First-principles data

## Zr$_{7}$Rh$_{3}$ (P6$_{3}$mc)
r²SCAN results
formation energy: -0.5 eV per atom